compound & symmetry & functional & electron effective mass m* [m_e] & measured \\
\hline
K2W2O7 & P21/c & r²SCAN & 1.90 & - \\
BaSr3S4 & P4/mmm & r2SCAN+rVV10 & 0.45 & - \\
Na$_2$CeYS$_4$ & P2/m, monoclinic & r²SCAN & 0.88 & - \\
Li$_2$VTeO$_6$ & Pnn2, orthorhombic & r²SCAN & 2.10 & - \\
RbSrBiBr6 & P-31c & r2SCAN+rVV10 & 8.20 & - \\
BaSbSe2F & P4/nmm & r2SCAN+rVV10 & 0.10 & - \\
KSn$_2$Br$_5$ & I4/mcm, tetragonal & r2SCAN+rVV10 & 0.43 & - \\
PtICl3 & C2/m & r2SCAN+rVV10 & 0.60 & - \\
PbSn$_2$Se$_2$S & Fmm2, orthorhombic & r2SCAN+rVV10 & 0.16 & - \\
FrCrF$_6$ & C2/m, monoclinic & r2SCAN+U & 24.00 & - \\
LiHgGaF$_6$ & P$\bar{3}$1c, trigonal & r²SCAN & 0.56 & - \\
PbSe (lead selenide) & P6$_3$mc, hexagonal & HSE06 with spin–orbit coupling & 0.18 & PbSe (Fm-3m): electron mass 0.07 m_e (300 K) \\